First-principles data

[r2SCAN] orthorhombic TiZnCu2Se4 (Pmn21, No. 31), (010) slab: valence band maximum below the vacuum level = 5.40 eV
[HSE06, as a correction to r²SCAN+rVV10] Na2GeTeO6 (P-31c), (10-10) surface: HSE06 ionization potential = 7.88 eV, E_vac − E_C (HSE06) = 2.69 eV